compound; system; theory; charge on the Zr atom from Hirshfeld population analysis (HPA) [e]; charge on the H atom from Hirshfeld population analysis (HPA) [e]; least positive chlorine partial atomic charge (Hirshfeld) [e]; maximum Hirshfeld partial charge among the Cl atoms [e]; unpaired spin population on zirconium from Hirshfeld analysis; unpaired spin population on hydrogen from Hirshfeld analysis
gaseous ZrHCl3⁺; doublet, rearranged, cation of: trichlorohydridozirconium; ωB97X-D3(BJ); 0.79; 0.21; -0.08; 0.17; 0.93; 0.01